Computed values

| Crystal | Space group | System | Functional | Remark | Work function [eV] |
|---|---|---|---|---|---|
| monoclinic Ag2Al (010) surface | Cm, no. 8 | 4.4 Å film | LDA | - | 4.4 |
| orthorhombic HfTi2N2 (100) surface | Immm, no. 71 | 6.2 Å film | r2SCAN | - | 3.2 |
| tetragonal U2Ru2Sn (100) surface | P4/mbm, no. 127 | 7.5 Å film | r2SCAN | - | 3.2 |
| monoclinic HfTaSe2Te2 | C2/m, no. 12 | two-dimensional structure, 2 layers | MS-B86bl | - | 4.4 |
| Au3Sn4 | - | thin (100)-oriented layer, about 8 Å thick (on the ordered crystal's own axes) | HSE06 | - | 4.4 |
| Fe2Ga2S5 | - | substitutional indium on the iron site (In_Fe) in a sheet, 1 in 8 | HISS | not the ground state; doubtful: this k-mesh is coarse for a metal | 3.3 |
| orthorhombic TaNiB (001) surface | Cmcm, no. 63 | 6.1 Å film | r2SCAN | - | 4.4 |
| tetragonal HfZr2Ti2N5 (110) surface | I4mm, no. 107 | 4.4 Å film | r2SCAN | - | 2.6 |
| tetragonal SrPd4Si2 (001) surface | P42/mnm, no. 136 | 9.4 Å film | LDA | - | 4.0 |
| hexagonal ZrFeSb (11-20) surface | P63mc, no. 186 | 6.5 Å film | PBEsol | - | 4.1 |
| tetragonal Sc2InN3 (100) surface | P4/nmm, no. 129 | 4.8 Å film | PBEsol | doubtful | 4.0 |
| Pt5Cu6Zn | Immm | (001) surface, 11.4 Å film | r2SCAN | - | 5.2 |